Calculations on MgTeO₃ in R3̄ with r2SCAN+rVV10 yield a mean atomic volume of 15 Å^3/atom.